Computed values

Q: What does HSE06 give for a neutral Ba vacancy in Ba2MgZn3Al4 (P-4m2) (30-atom cell, from the pure elements) (remark: doubtful: it includes the strain energy of another functional's geometry)?
A: The formation energy is 3.40 eV.

Task: estimate the r2SCAN result for a neutral Ge-on-Sn antisite (site 1 of 4) in Sn2Ge3 (Cm) (30-atom cell, Sn-rich).
Answer: formation energy 0.00 eV